First-principles data

amorphous Al2O3 with 7.2 OH per nm², reaction O-H* + SiCl4 → O-SiCl3* + HCl, 1.11 nm² cell, gas at 10 Pa; transition-state theory on HSE06-D3(BJ)//r2SCAN+rVV10 (remark: not checked against measurements; one patch of a glass that a learned potential made; other bonds change too; the slab has a lower form); EA (Arrhenius) for volatile product desorption at 250 °C: 0.40 eV; log10[k_des(product) (s⁻¹)] at 250 °C: 11.2
a-HfO2 on a-InGaZn4O7, O atom (bonded to 3 Hf at 1.94 to 2.21 Å; 3.2 Å from the defect's centre; 1.9 Å into the amorphous HfO2 from the interface) at an O vacancy with 2 N in place of 2 O beside it (charge +2; 0.8 Å into the amorphous InGaZn4O7 from the interface) in a stack; PBEsol ΔSCF on HSE06 geometries (remark: atoms' shifts narrowly missed their lab check; one small model of the interface; includes a wider rearrangement of the stack; atoms move off their sites; includes this model's interface dipole); oxygen 1s binding energy minus its average over the interior of the amorphous InGaZn4O7 lacking the defect: 0.14 eV; initial-state component of the O 1s binding-energy shift, referenced to the average peak position inside the pristine a-InGaZn4O7: -0.15 eV; O 1s final-state shift, referenced to the mean peak position in the interior of the pristine amorphous InGaZn4O7: 0.29 eV
reaction Ta(N(CH3)2)(NH)* → Ta(HN(CH3)2)N* on N-terminated ε-TaN(10-11); optB88-vdW//rev-vdW-DF2 (remark: the same calculation in rev-vdW-DF2 missed its lab check); intrinsic activation energy of the surface step, from the adsorbed reactant: 1.77 eV
amorphous Ga-Zn oxide (Ga:Zn = 1:1), O atom (neighbours Ga at 1.85 Å (which has 4 O), Zn at 2.02 Å (4 O), Zn at 2.05 Å (4 O), Zn at 2.15 Å (5 O); 2.3 Å from the defect) at interstitial H (charge 0; as H on metal; nearest metals Zn at 1.8 Å, Zn at 1.9 Å, Ga at 2.5 Å, Ga at 3.2 Å and Zn at 3.5 Å); LAK on r2SCAN geometries (remark: a learned potential made the glass; the structure isn't a minimum in HSE06; this form is never the stable one in HSE06); one-third of the trace of the ¹⁷O hyperfine tensor: -57.0 MHz; ¹⁷O hyperfine coupling Axx (smallest-magnitude principal value): -28.0 MHz; intermediate-magnitude principal value of the ¹⁷O hyperfine tensor: -28.0 MHz; principal ¹⁷O hyperfine coupling constant of largest magnitude: -115 MHz